{"compound": "WTiO₄", "space_group": "Cmmm, no. 65", "system": "-2% uniaxial strain along [100]", "method": "PBE", "density of states within about 0.2 eV of the Fermi level [states/eV per atom]": 0.623, "energy relative to the unstrained cell [meV/atom]": 7.062, "uniaxial stress, positive in tension [GPa]": -9.875}
{"compound": "2H-NbS2", "space_group": "P63/mmc", "system": "at 4 GPa", "method": "rSCAN", "density of states within about 0.2 eV of the Fermi level [states/eV per atom]": 0.814}
{"compound": "C15 ZrV2", "space_group": "Fd-3m", "system": "-1.2% biaxial strain in the (001) plane", "method": "LDA", "density of states within about 0.2 eV of the Fermi level [states/eV per atom]": 1.670, "energy relative to the unstrained cell [meV/atom]": 1.718, "mean in-plane stress, positive in tension [GPa]": -1.414}
{"compound": "Mn", "space_group": "Fm3̄m, no. 225", "system": "at 6 GPa", "method": "LDA", "density of states within about 0.2 eV of the Fermi level [states/eV per atom]": 1.363, "mean Fermi velocity [10⁵ m/s]": 4.389}
{"compound": "CsCl-type LaMg", "system": "+1% biaxial strain in the (110) plane", "method": "r2SCAN", "density of states within about 0.2 eV of the Fermi level [states/eV per atom]": 1.041, "mean Fermi velocity [10⁵ m/s]": 3.368, "energy relative to the unstrained cell [meV/atom]": 1.395, "mean in-plane stress, positive in tension [GPa]": 0.762}
{"compound": "Pd₃Co", "space_group": "C2/c, no. 15", "method": "r2SCAN", "density of states within about 0.2 eV of the Fermi level [states/eV per atom]": 0.713, "spin polarisation near the Fermi level [%]": -60.37, "largest spin moment on one atom [μB]": 2.283, "measured": "Pd3Co (phase not stated): ordered moment 2 μB (for Co, neutron diffraction)"}
{"compound": "Li₄Rh₂HgPb", "space_group": "R3m, no. 160", "method": "LAK", "density of states within about 0.2 eV of the Fermi level [states/eV per atom]": 0.328}
{"compound": "AuCu3-type YSn₃", "space_group": "Pm3̄m, no. 221", "system": "-1.2% uniaxial strain along [111]", "method": "r2SCAN", "remark": "doubtful", "density of states within about 0.2 eV of the Fermi level [states/eV per atom]": 0.465}
{"compound": "MoAl", "space_group": "Cmmm, no. 65", "method": "PBE", "density of states within about 0.2 eV of the Fermi level [states/eV per atom]": 0.567, "mean Fermi velocity [10⁵ m/s]": 6.615}
{"compound": "InBN₂", "space_group": "P3m1, no. 156", "method": "LDA", "density of states within about 0.2 eV of the Fermi level [states/eV per atom]": 0.601, "mean Fermi velocity [10⁵ m/s]": 2.915}
{"compound": "SrCaNb₂O₆", "space_group": "Imm2, no. 44", "method": "r2SCAN+rVV10", "density of states within about 0.2 eV of the Fermi level [states/eV per atom]": 0.288}
{"compound": "MnP-type FeAs", "system": "-1.5% biaxial strain in the (100) plane", "method": "PBE", "remark": "doubtful", "density of states within about 0.2 eV of the Fermi level [states/eV per atom]": 0.195}
{"compound": "Sr2ZrRuO6", "space_group": "P4/mmm", "system": "at 4 GPa", "method": "RPBE", "remark": "doubtful", "density of states within about 0.2 eV of the Fermi level [states/eV per atom]": 0.291, "largest spin moment on one atom [μB]": 1.282}
{"compound": "WMoCu3Al3", "space_group": "Pmm2", "system": "+0.8% uniaxial strain along [100]", "method": "LDA", "density of states within about 0.2 eV of the Fermi level [states/eV per atom]": 0.515}
{"compound": "SnOS", "space_group": "P4/nmm, no. 129", "method": "PBE+D3(BJ)", "density of states within about 0.2 eV of the Fermi level [states/eV per atom]": 0.437}
{"compound": "SnReS₂Se₂", "space_group": "P3m1, no. 156", "method": "r2SCAN+rVV10", "density of states within about 0.2 eV of the Fermi level [states/eV per atom]": 0.354}